When TaNi₅ (space group F4̄3m) is calculated with EAM (force field), the shear modulus (Hill average) is 63.66 GPa, the Young's modulus (Hill average) is 168.3 GPa, the elastic constant C11 is 226.8 GPa, the elastic constant C12 is 122.8 GPa, the elastic constant C44 is 72.89 GPa and the Poisson's ratio (Hill average) is 0.322. When Sr₂FeO₃H (space group Immm) is calculated with PBEsol (remark: doubtful), the shear modulus (Hill average) is 68.39 GPa, the Young's modulus (Hill average) is 171.5 GPa, the Poisson's ratio (Hill average) is 0.254, the longitudinal speed of sound in a polycrystal is 6.120 km/s, the transverse speed of sound in a polycrystal is 3.515 km/s and the elastic Debye temperature is 507.7 K. When Pb₂Ge₃C (space group P3m1) is calculated with MACE-MPA-0 (machine-learned potential), the shear modulus (Hill average) is 12.25 GPa, the Young's modulus (Hill average) is 33.37 GPa, the elastic constant C11 is 66.77 GPa, the elastic constant C12 is 32.91 GPa, the elastic constant C13 is 22.83 GPa and the elastic constant C33 is 72.97 GPa. We ran SevenNet-0 (machine-learned potential) on barium aluminum tantalate (space group Fm3̄m) and found that its shear modulus (Hill average) is 80.94 GPa, its Young's modulus (Hill average) is 206.9 GPa, its Poisson's ratio (Hill average) is 0.278, its longitudinal speed of sound in a polycrystal is 5.989 km/s, its transverse speed of sound in a polycrystal is 3.321 km/s and its elastic Debye temperature is 467.3 K. When RuFe₃Ga₄ (space group P4/mmm) is calculated with PET-OMat-S (machine-learned potential), the shear modulus (Hill average) is 45.50 GPa, the Young's modulus (Hill average) is 121.5 GPa, the elastic constant C11 is 130.0 GPa, the elastic constant C12 is 94.51 GPa, the elastic constant C13 is 126.8 GPa and the elastic constant C33 is 254.7 GPa. We ran MACE-MPA-0 (machine-learned potential) on CoRuNiSi₆ (space group P3m1) and found that its shear modulus (Hill average) is 33.62 GPa, its Young's modulus (Hill average) is 94.55 GPa, its elastic constant C11 is 210.2 GPa, its elastic constant C12 is 138.3 GPa, its elastic constant C13 is 142.0 GPa and its elastic constant C33 is 251.6 GPa. When MnNi₇ (space group I4/mmm) is calculated with MEAM (force field), the shear modulus (Hill average) is 81.86 GPa, the Young's modulus (Hill average) is 213.7 GPa, the elastic constant C11 is 250.9 GPa, the elastic constant C12 is 147.5 GPa, the elastic constant C13 is 148.7 GPa and the elastic constant C33 is 252.2 GPa. When B₃AlAs₄ (space group Amm2) is calculated with PET-OMat-S (machine-learned potential), the shear modulus (Hill average) is 73.16 GPa, the Young's modulus (Hill average) is 177.3 GPa, the Poisson's ratio (Hill average) is 0.212, the Vickers hardness (empirical estimate) is 11.05 GPa, the longitudinal speed of sound in a polycrystal is 6.636 km/s and the transverse speed of sound in a polycrystal is 4.012 km/s.